{"formula": "amorphous gallium zinc oxide (1:5 Ga:Zn) with one O replaced by Cl", "case": "O site, d(Ga–O) = 1.80, 1.82 Å and d(Zn–O) = 1.96 Å in the defect-free cell", "xc": "DD-PBE0", "remark": "a learned potential made the glass; not checked against measurements; one site in one model", "reaction energy of filling the O vacancy (negative if favourable) (from ½Cl2, charge 0 when empty and +1 when filled, Fermi level at the conduction band minimum) [eV]": -0.09, "reaction energy of filling the O vacancy (negative if favourable) (from ½Cl2, charge +2 when empty and +1 when filled, Fermi level at the conduction band minimum) [eV]": -2.66}